[GGA-PBEsol] Si substituting for Ru at the Σ3 (112)[1-10] symmetric tilt grain boundary in CsCl-type RuAl, one solute atom per 0.87 nm² (remark: not checked against measurements): segregation energy from a substitutional site in bulk RuAl (negative if bound) (most stable site) = -0.78 eV